DFT results

| Compound | Space group | Theory | Reflectivity at 450 nm [%] | Reflectivity at 550 nm [%] | Reflectivity at 633 nm [%] | Reflectivity at 650 nm [%] |
|---|---|---|---|---|---|---|
| AgGa3Al4 | Imm2 | r²SCAN | 88 | 87 | 87 | 87 |
| Mg7Au2 | P-3m1 | r²SCAN | 77 | 80 | 81 | 81 |
| NaTl2Rh3O8 | R3m | r²SCAN | 31 | 24 | 20 | 18 |
| ZrTi2Ni9 | R3m | r²SCAN | 65 | 66 | 61 | 61 |
| KRu4O8 | I4/m | r²SCAN | 18 | 21 | 31 | 33 |
| LaMgZn10 | Pmmm | r²SCAN | 67 | 69 | 67 | 67 |
| VCrRh | P4/nmm | r²SCAN | 60 | 60 | 61 | 61 |
| Au3Si | Pmmn | r²SCAN | 62 | 69 | 72 | 73 |
| Zr2TaTe6 | C2/m | r2SCAN+rVV10 | 28 | 28 | 40 | 42 |
| Na3AuGe4 | Pmmn | r²SCAN | 44 | 41 | 43 | 43 |
| RhPt2Au | R-3m | r²SCAN | 65 | 70 | 73 | 73 |
| Sr3Mg2Al7 | R-3m | r²SCAN | 63 | 64 | 62 | 62 |
| TaNi2Ru | P4/mmm | r²SCAN | 61 | 65 | 65 | 66 |
| Co8Si | I4/mmm | r²SCAN | 60 | 65 | 66 | 66 |
| Mg5PtAu2 | Pbam | r²SCAN | 72 | 80 | 81 | 81 |
| VFeNiRu | Pmmm | r²SCAN | 66 | 67 | 65 | 65 |